DFT results

Calculations on the reaction O-H* + Ru(tmm)(CO)3 → O-Ru(CO)3(tmm·H)* (Ru(tmm)(CO)3 = tricarbonyl(trimethylenemethane)ruthenium) at a full inhibitor layer of (dimethylamino)trimethylsilane (bound by SiMe3(NMe2) + H* → SiC3H9* + C2H7N; 2.8 per nm²), less one molecule per cell, on amorphous SiO₂ with 4.1 OH per 100 Å² of surface (1.45 nm² supercell, gas pressure 10 Pa) with transition-state theory on rev-vdW-DF2//r2SCAN+rVV10 (remark: not checked against measurements; one patch of a glass that a learned potential made; the slab has a lower form; with estimated vibrations) yield a Arrhenius activation energy of the reaction from the adsorbed state (250 °C) of 1.57 eV, a log10 of the rate constant of the reaction from the adsorbed state in s⁻¹ (250 °C) of -3.2, a log10 of the reverse rate constant in s⁻¹ (250 °C) of 2.9 and a log10 of the forward rate per site in s⁻¹, ignoring the reverse reaction (250 °C) of -12.6.